Calculated properties

Sn<sub>3</sub>PbS<sub>2</sub>Se<sub>2</sub>, sheet by rSCAN (remark: doubtful: it includes the strain energy of another functional's geometry) → alloy formation energy referenced to the corresponding Sn<sub>2</sub>SSe and Pb<sub>2</sub>SSe sheets 2.472 meV atom⁻¹
SnPb3S2Se2, sheet by r2SCAN (remark: doubtful: it includes the strain energy of another functional's geometry) → alloy formation energy referenced to the corresponding Sn<sub>2</sub>SSe and Pb<sub>2</sub>SSe sheets -0.111 meV atom⁻¹
SnPbSSe, sheet by HSE06 (remark: doubtful: it includes the strain energy of another functional's geometry) → alloy formation energy referenced to the corresponding Sn<sub>2</sub>SSe and Pb<sub>2</sub>SSe sheets -2.739 meV atom⁻¹